Compound & Space group & Method & Result \\
\hline
Co4Pt & Imma & r²SCAN & 3d-projected electron count per Co site in the occupied bands 7.7; mean energy of the filled cobalt 3d states measured from the Fermi level -2.93 eV; 5d-projected electron count per Pt site in the occupied bands 9.1; mean energy of the filled platinum 5d states measured from the Fermi level -4.06 eV \\
V$_{2}$IrB$_{2}$ & Pnnm, No. 58 & r²SCAN & 3d-projected electron count per V site in the occupied bands 3.9; mean energy of the filled vanadium 3d states measured from the Fermi level -2.62 eV; 5d-projected electron count per Ir site in the occupied bands 7.8; mean energy of the filled iridium 5d states measured from the Fermi level -4.36 eV; 2p-projected electron count per B site in the occupied bands 2.7; mean energy of the filled boron 2p states measured from the Fermi level -5.09 eV \\